Calculated properties

Task: estimate the PET-MAD-S 1.6 (machine-learned potential) result for GaAlN2 (space group R-3m, no. 166) (-0.8% axial strain in the [0001] direction).
Answer: strain-induced change in total energy 1.070 meV/atom and uniaxial stress σ (positive in tension) -4.831 GPa